Computed values

GGA-PBEsol predicts that the (001) facet of tetragonal ordered Si0.5Ge0.5 [No. 91] (hydrogen-terminated film, 4.2 Å thick) has an electron affinity of 3.03 eV.